compound, functional, segregation energy relative to the bulk [eV], ΔΦBn [eV], volume change on adding the dopant [Å3]
"Al for Ge in plane 4 (site 3, with 3 Ge and 1 Si as neighbours) at a contact of amorphous Ti0.50(Si,Ge)0.50 on Si0.5Ge0.5, sample 3", "r2SCAN (VASP, relaxed)", -0.0996, 0.562, -4.57